| compound | symmetry | case | functional | remark | result | experiment |
|---|---|---|---|---|---|---|
| monoclinic Mn3Ga | Pm | (001)-plane biaxial strain: +0.75% | DFT (PBEsol) | - | magnetization M 0.00 Bohr magnetons per atom | unstrained Mn3Ga (tetragonal D0_22, I4/mmm): saturation moment per atom = 0.25 μB (approximate value) |
| rhombohedral PdAu | R-3m | - | PET-MAD-S 1.6 (machine-learned potential) | - | volume per atom 16.3 Å³ per atom | - |
| B1 SnC | - | - | DFT (PBEsol) | - | volume per atom 13.3 Å³ per atom | - |
| triclinic Ni3Bi2PtO8 | P-1 | - | r2SCAN meta-GGA | - | maximum local spin moment 1.580 Bohr magnetons | - |
| InGaPAs | Pmm2 | - | PET-OMat-S (machine-learned potential) | - | Voigt–Reuss–Hill shear modulus 33.53 GPa; Hill Young's modulus E_H 84.58 GPa | - |
| MgCrO3 | Pm-3m | - | DFT (PBEsol) | - | volume per atom 9.9 Å³ per atom | - |
| ZrSi3O8 | R3m | at 0.5 GPa | HSE06@PBE | - | calculated bandgap 6.14 eV | - |
| tetragonal CrTiN2 | P4/mmm | - | PET-OMat-S (machine-learned potential) | - | E_f -1.10 eV atom⁻¹ | - |
| orthorhombic CaCd2S3 | Cmmm | - | PBE+D3 | - | E_f -0.88 eV atom⁻¹ | - |
| rhombohedral YAlN2 | R3m | - | DFT (PBE) | - | B_0 126 GPa | - |
| LaScAl2O6 | R32 | - | DFT (PBE) | without LO-TO splitting | highest optical phonon frequency at Γ 732 1/cm | - |
| tetragonal Cd4HgSe5 | I-4 | - | DFT (PBE) | without LO-TO splitting | highest optical phonon frequency at Γ 185 1/cm | - |
| SiSSe | P3m1 | - | PBE0@PBE | - | calculated min. direct gap 2.912 eV | - |
| trigonal GaAl2As3 | P3m1 | +1.6% uniaxial strain parallel to [1-100] | HSE06@PBE | - | calculated min. direct gap 1.752 eV | - |
| cubic SnSi3Ge4 | P-43m | - | CHGNet 0.3.0 (machine-learned potential) | - | volume per atom 23.8 Å³ per atom | - |
| bazirite (BaZrSi3O9) | - | (0001)-plane biaxial strain: -1.5% | DFT (PBE) | - | (0001) out-of-plane strain 1.258 % | - |